Compound; Space group; Case; Theory; Calculated band gap [eV]
monoclinic Sc₆Se₂S₃(010); C2/m, no. 12; 16.4 Å film; HSE; 0.00
Rb2PdP2; Cmcm; (100) surface, 9.7 Å film; GGA-PBEsol; 0.00